## zirconium aluminum nitride (Zr3AlN) [No. 63], r²SCAN meta-GGA geometry, axes labelled b, c, a from longest to shortest
r2SCAN results
Sharvin conductance per unit area through the (111) plane: 0.655 ×10¹⁵ S/m²

## Al8Mo3 intermetallic [No. 12]
TASK results
remark: not checked against measurements; it has a gap in HSE06, so may be no metal
Sharvin conductance per unit area through the (001) plane: 0.0159 ×10¹⁵ S/m²
Sharvin conductance per unit area through the (100) plane: 0.0163 ×10¹⁵ S/m²
Sharvin conductance per unit area through the (010) plane: 0.0111 ×10¹⁵ S/m²
Sharvin conductance per unit area through the (110) plane: 0.0120 ×10¹⁵ S/m²
Sharvin conductance per unit area through the (101) plane: 0.0166 ×10¹⁵ S/m²
Sharvin conductance per unit area through the (011) plane: 0.0119 ×10¹⁵ S/m²

## lutetium ruthenium germanide (LuRuGe) [No. 62], at the r2SCAN equilibrium geometry, lattice constants ordered b < a < c
PBEsol results
Sharvin conductance per unit area through the (111) plane: 0.559 ×10¹⁵ S/m²

## B2 CaCd [No. 221], r2SCAN-relaxed structure
LAK results
Sharvin conductance per unit area through the (001) plane: 0.614 ×10¹⁵ S/m²
Sharvin conductance per unit area through the (110) plane: 0.731 ×10¹⁵ S/m²
Sharvin conductance per unit area through the (111) plane: 0.787 ×10¹⁵ S/m²

## L12 ScPd3
r²SCAN + spin-orbit coupling results
remark: not checked against measurements
Sharvin conductance per unit area through the (001) plane: 0.576 ×10¹⁵ S/m²
Sharvin conductance per unit area through the (110) plane: 0.619 ×10¹⁵ S/m²
Sharvin conductance per unit area through the (111) plane: 0.649 ×10¹⁵ S/m²
orientation-averaged ballistic conductance per unit area: 0.618 ×10¹⁵ S/m²

## cubic Laves phase Al2Ca
r²SCAN + spin-orbit coupling results
remark: not checked against measurements
Sharvin conductance per unit area through the (001) plane: 0.649 ×10¹⁵ S/m²
Sharvin conductance per unit area through the (110) plane: 0.642 ×10¹⁵ S/m²
Sharvin conductance per unit area through the (111) plane: 0.598 ×10¹⁵ S/m²
orientation-averaged ballistic conductance per unit area: 0.640 ×10¹⁵ S/m²

## ruthenium aluminum boride (Ru3Al2B2) [No. 65], r2SCAN-relaxed structure, c < a < b
PBEsol results
Sharvin conductance per unit area through the (001) plane: 0.583 ×10¹⁵ S/m²
Sharvin conductance per unit area through the (100) plane: 0.569 ×10¹⁵ S/m²
Sharvin conductance per unit area through the (010) plane: 0.377 ×10¹⁵ S/m²
Sharvin conductance per unit area through the (110) plane: 0.562 ×10¹⁵ S/m²
Sharvin conductance per unit area through the (101) plane: 0.560 ×10¹⁵ S/m²
Sharvin conductance per unit area through the (011) plane: 0.581 ×10¹⁵ S/m²

## BaPd4B [Pnma], r2SCAN structure, axes b < a < c
HSE06 results
Sharvin conductance per unit area through the (001) plane: 0.156 ×10¹⁵ S/m²
Sharvin conductance per unit area through the (100) plane: 0.337 ×10¹⁵ S/m²
Sharvin conductance per unit area through the (010) plane: 0.233 ×10¹⁵ S/m²
Sharvin conductance per unit area through the (110) plane: 0.277 ×10¹⁵ S/m²
Sharvin conductance per unit area through the (101) plane: 0.308 ×10¹⁵ S/m²
Sharvin conductance per unit area through the (011) plane: 0.223 ×10¹⁵ S/m²

## HfPtGa intermetallic [No. 190], r2SCAN-relaxed structure
HSE06 results
Sharvin conductance per unit area through the (0001) plane: 0.244 ×10¹⁵ S/m²
Sharvin conductance per unit area through the (10-10) plane: 0.102 ×10¹⁵ S/m²
Sharvin conductance per unit area through the (11-20) plane: 0.106 ×10¹⁵ S/m²
Sharvin conductance per unit area through the (10-11) plane: 0.181 ×10¹⁵ S/m²

## C49 TiSi2 [Cmcm]
r2SCAN results
remark: not checked against measurements
Sharvin conductance per unit area through the (001) plane: 0.375 ×10¹⁵ S/m²
Sharvin conductance per unit area through the (100) plane: 0.363 ×10¹⁵ S/m²
Sharvin conductance per unit area through the (010) plane: 0.218 ×10¹⁵ S/m²
Sharvin conductance per unit area through the (110) plane: 0.356 ×10¹⁵ S/m²
Sharvin conductance per unit area through the (101) plane: 0.379 ×10¹⁵ S/m²
Sharvin conductance per unit area through the (011) plane: 0.368 ×10¹⁵ S/m²

## lanthanum copper germanide (La2CuGe6) [No. 38], at the r2SCAN equilibrium geometry, lattice constants ordered b < a < c
PBEsol results
Sharvin conductance per unit area through the (001) plane: 0.182 ×10¹⁵ S/m²
Sharvin conductance per unit area through the (100) plane: 0.334 ×10¹⁵ S/m²
Sharvin conductance per unit area through the (010) plane: 0.361 ×10¹⁵ S/m²
Sharvin conductance per unit area through the (110) plane: 0.329 ×10¹⁵ S/m²
Sharvin conductance per unit area through the (101) plane: 0.331 ×10¹⁵ S/m²
Sharvin conductance per unit area through the (011) plane: 0.357 ×10¹⁵ S/m²

## tantalum boride (Ta3B4) [No. 71], r²SCAN geometry, a < b < c setting
r²SCAN + spin-orbit coupling results
Sharvin conductance per unit area through the (001) plane: 0.581 ×10¹⁵ S/m²
Sharvin conductance per unit area through the (100) plane: 0.751 ×10¹⁵ S/m²
Sharvin conductance per unit area through the (010) plane: 0.676 ×10¹⁵ S/m²
Sharvin conductance per unit area through the (110) plane: 0.683 ×10¹⁵ S/m²
Sharvin conductance per unit area through the (101) plane: 0.745 ×10¹⁵ S/m²
Sharvin conductance per unit area through the (011) plane: 0.671 ×10¹⁵ S/m²

## RbHg2 intermetallic [No. 74], r²SCAN geometry, a < b < c setting
r2SCAN results
Sharvin conductance per unit area through the (001) plane: 0.298 ×10¹⁵ S/m²
Sharvin conductance per unit area through the (100) plane: 0.365 ×10¹⁵ S/m²
Sharvin conductance per unit area through the (010) plane: 0.367 ×10¹⁵ S/m²
Sharvin conductance per unit area through the (110) plane: 0.363 ×10¹⁵ S/m²
Sharvin conductance per unit area through the (101) plane: 0.337 ×10¹⁵ S/m²
Sharvin conductance per unit area through the (011) plane: 0.328 ×10¹⁵ S/m²

## B2 YAg, r2SCAN-relaxed structure
r²SCAN + spin-orbit coupling results
Sharvin conductance per unit area through the (001) plane: 0.539 ×10¹⁵ S/m²
Sharvin conductance per unit area through the (110) plane: 0.594 ×10¹⁵ S/m²
Sharvin conductance per unit area through the (111) plane: 0.612 ×10¹⁵ S/m²

## Sc5Pt9Si7 [P-6], r2SCAN structure
LAK results
Sharvin conductance per unit area through the (0001) plane: 0.147 ×10¹⁵ S/m²
Sharvin conductance per unit area through the (10-10) plane: 0.0869 ×10¹⁵ S/m²
Sharvin conductance per unit area through the (11-20) plane: 0.0873 ×10¹⁵ S/m²
Sharvin conductance per unit area through the (10-11) plane: 0.139 ×10¹⁵ S/m²

## Y3Zn11 [Immm], r2SCAN structure, axes a < b < c
LAK results
Sharvin conductance per unit area through the (111) plane: 0.527 ×10¹⁵ S/m²

## LaPdIn2 intermetallic [No. 63], r²SCAN meta-GGA geometry, axes labelled b, c, a from longest to shortest
r2SCAN results
Sharvin conductance per unit area through the (111) plane: 0.424 ×10¹⁵ S/m²

## tantalum rhodium silicide (TaRhSi) [No. 62], at the r2SCAN equilibrium geometry, lattice constants ordered b < a < c
r2SCAN results
Sharvin conductance per unit area through the (001) plane: 0.135 ×10¹⁵ S/m²
Sharvin conductance per unit area through the (100) plane: 0.133 ×10¹⁵ S/m²
Sharvin conductance per unit area through the (010) plane: 0.163 ×10¹⁵ S/m²
Sharvin conductance per unit area through the (110) plane: 0.153 ×10¹⁵ S/m²
Sharvin conductance per unit area through the (101) plane: 0.131 ×10¹⁵ S/m²
Sharvin conductance per unit area through the (011) plane: 0.158 ×10¹⁵ S/m²

## hafnium molybdenum silicide (HfMoSi) [No. 62], at the r2SCAN equilibrium geometry, lattice constants ordered b < a < c
r2SCAN results
Sharvin conductance per unit area through the (111) plane: 0.332 ×10¹⁵ S/m²

## pyrite-type RhSe2 [No. 205], r2SCAN-relaxed structure
r²SCAN + spin-orbit coupling results
Sharvin conductance per unit area through the (001) plane: 0.589 ×10¹⁵ S/m²
Sharvin conductance per unit area through the (110) plane: 0.612 ×10¹⁵ S/m²
Sharvin conductance per unit area through the (111) plane: 0.613 ×10¹⁵ S/m²

## zirconium niobium phosphide (ZrNbP) [No. 62], at the r2SCAN equilibrium geometry, lattice constants ordered b < a < c
r2SCAN results
Sharvin conductance per unit area through the (111) plane: 0.369 ×10¹⁵ S/m²

## Lu2Au intermetallic [No. 62], at the r2SCAN equilibrium geometry, lattice constants ordered b < a < c
r2SCAN results
Sharvin conductance per unit area through the (111) plane: 0.241 ×10¹⁵ S/m²

## hafnium nickel silicide (HfNi2Si2) [No. 139]
PBEsol results
remark: not checked against measurements
Sharvin conductance per unit area through the (001) plane: 0.917 ×10¹⁵ S/m²
Sharvin conductance per unit area through the (100) plane: 0.704 ×10¹⁵ S/m²
Sharvin conductance per unit area through the (110) plane: 0.673 ×10¹⁵ S/m²
Sharvin conductance per unit area through the (101) plane: 0.750 ×10¹⁵ S/m²
Sharvin conductance per unit area through the (111) plane: 0.684 ×10¹⁵ S/m²
orientation-averaged ballistic conductance per unit area: 0.779 ×10¹⁵ S/m²

## Lu3BC3 [No. 63], r²SCAN geometry, a < b < c setting
r2SCAN results
Sharvin conductance per unit area through the (001) plane: 0.122 ×10¹⁵ S/m²
Sharvin conductance per unit area through the (100) plane: 0.128 ×10¹⁵ S/m²
Sharvin conductance per unit area through the (010) plane: 0.131 ×10¹⁵ S/m²
Sharvin conductance per unit area through the (110) plane: 0.139 ×10¹⁵ S/m²
Sharvin conductance per unit area through the (101) plane: 0.131 ×10¹⁵ S/m²
Sharvin conductance per unit area through the (011) plane: 0.134 ×10¹⁵ S/m²